Q: What does HSE06 hybrid DFT give for a pair made of a vacancy on the Hf sublattice and a F dopant on an O site in zircon-type hafnium orthosilicate (remark: the host may rearrange around F_O–v_Hf(+1))?
A: The (+1/−1) CTL above the VBM is 1.41 eV and the (+1/−1) CTL below the CBM is 5.83 eV.

Task: estimate the r2SCAN+rVV10 result for SnSeS (space group P63mc).
Answer: convex hull distance ΔE_hull 15 meV per atom, cohesive energy Ec 3.55 eV per atom, calculated density 5.13 g/cm3 and formation energy per atom including spin-orbit coupling -0.462 eV per atom